Calculated properties

compound, space group, case, theory, remark, result
Co2Pd3, R-3m, -, r2SCAN+DMFT at 600 K with a fixed double counting, -, DMFT-calculated visible light transmission (VLT) through a 10 nm metal layer 25 %; paramagnetic gap from the DMFT optics calculation 0.0 eV; DMFT optical spectral weight below 0.5 eV relative to band theory 67 %; α_DMFT(λ = 5000 nm) 46.7 per μm; DMFT-calculated reflectivity R at λ = 5000 nm 91 %; DMFT solar absorptance of a flat surface 28 %
Al2Ga2Au3CuTe8, "P-4, #81", "temperature: 900, bands: hse06, doping: 19", "Boltzmann transport at a constant relaxation time (r2SCAN's bands fitted to HSE06's, with spin-orbit coupling)", -, "thermoelectric power from the band structure alone for 10¹⁹ holes/cm³ at 900 K 396 μV K⁻¹; hole conductivity effective mass at 900 K and a carrier concentration of 10¹⁹ cm⁻³ 0.56 m0; Fermi surface complexity factor at a hole concentration of 10¹⁹ cm⁻³ and 900 K 1.5; maximum p-type power factor at 900 K (τ = 10 fs) 24.7 μW/(cm K²); maximum p-type power factor along the best axis at 900 K (τ = 10 fs) 28.3 μW/(cm K²); best-to-worst-axis S²σ ratio at 900 K, at the hole concentration that maximizes the best-axis S²σ 1.7"
Fe4V2Li5C2F5, "P4/nmm, #129", -, "a learned potential, at 300 K with vibrations, on a structure that the potential relaxed and DFT didn't", -, volume at 300 K from a machine-learned potential including vibrational effects 9.30 Å³/atom
Nd4Na5Si4O16F, "I-4, #82", -, r2SCAN, 4f moments left out, magnetization M 0.00 μ_B/atom
MoSb2O6, "Fmm2, #42", -, r2SCAN+U, -, G-modulus 31 GPa; Young's modulus 75 GPa
SnGa2Se3, "P3m1, #156", -, r2SCAN+rVV10, -, formation energy from the elements -0.57 eV atom⁻¹
CdAcPO, "R-3m, #166", -, r2SCAN, -, formation energy from the elements -1.90 eV atom⁻¹
NdLa4O3, "P6_3/mmc, #194", -, "r2SCAN, from the optical spectrum", -, free-carrier plasma frequency ω_p 2.12 eV
Na3AgCu4O8, P2/m, -, r2SCAN+U, -, "BTE-calculated LTC along the a axis at 300 K using r2SCAN+U 3.00 W/mK; b-axis lattice thermal conductivity κ_l at T = 300 K from Boltzmann transport theory at the r²SCAN+U level 15.37 W/mK; phonon thermal conductivity in the c direction at 300 K from the BTE with r2SCAN+U force constants 4.25 W/mK; r2SCAN+U Boltzmann-transport lattice thermal conductivity κ_l along the highest-κ direction at 300 K 15.37 W/mK; mean free path at which the normalized cumulative κ_ph reaches 0.5 at 300 K in r²SCAN+U BTE calculations 12.9 nm; average κ_L at 300 K without isotope scattering (r2SCAN+U, phonon BTE) 7.82 W/mK"
AlGe2Si2As, "P3m1, #156", (11-23)-oriented surface, r2SCAN, may be polar, γ_surf 1.29 J m-2
ZrSc2As2Se, "Immm, #71", -, r2SCAN+rVV10, -, G-modulus 61 GPa; Young's modulus 153 GPa
BeZn2HgSe4, "I-42m, #121", carriers: electrons, a thermal average over PBEsol's bands (fitted to HSE06's), -, electron conductivity effective mass (HSE06) 0.163 m0
KTaN2, I-42d, "gap: HSE06, wavelength: 248, period: 100, width: 30, height: 150", "r2SCAN with the gap of HSE06, with independent particles", -, film n at 248 nm 2.29; film k at 248 nm 1.68
Cu2Si, Fm-3m, -, "r2SCAN, from the Fermi surface", -, ⟨ω_p⟩ 9.22 eV
Zn(OH)2·H2O, P1, -, r2SCAN, -, Young's modulus 34 GPa
ZnAl5Si, R3m, -, r2SCAN, -, K_0 91 GPa
Zn4Li2O5, "I-4, #82", -, r2SCAN, -, mode-averaged longitudinal polar-optical phonon energy 68 meV; optical dielectric constant entering the Fröhlich polaron model 3.84; zero-frequency permittivity ε(0) used in polaron modelling 9.0
BaRu2H6, Fd-3m, -, r2SCAN, -, G-modulus 52 GPa
InBi3Te4, "Pm, #6", -, r2SCAN+rVV10, -, transport spin polarisation P_t (negative for minority spin) 0.00 %; square root of the Fermi-surface average of v_F² 3.10 10⁵ m/s; ħω_p (minimum over directions) 0.69 eV; ρλ product 164.8 10⁻¹⁶ Ω m²; ρλ along the best axis 132.8 10⁻¹⁶ Ω m²; resistivity–mean free path product along the least favorable axis 300.8 10⁻¹⁶ Ω m²
Na2AgBi, Cmcm, -, r2SCAN+rVV10, -, atomic volume 26.8 Å³/atom
Al8Si15As9, "P-4m2, #115", -, "r2SCAN, Reuss's bound at 300 K", -, Reuss bulk modulus K_R at 300 K (r2SCAN) 82.0 GPa
GaMgBiS4, "P4/nnc, #126", (110)-oriented surface, r2SCAN+rVV10, -, γ_surf 0.40 J m-2
BaSr4MgSiTe4, P4/nmm, -, r2SCAN, -, K_0 34 GPa
GaZn2Pt3, "P4/mmm, #123", spin-orbit: if heavy, "the bands' velocities (r2SCAN, with PBEsol's spin-orbit correction)", -, "plasma frequency (r2SCAN, with any SOC correction) 6.75 eV"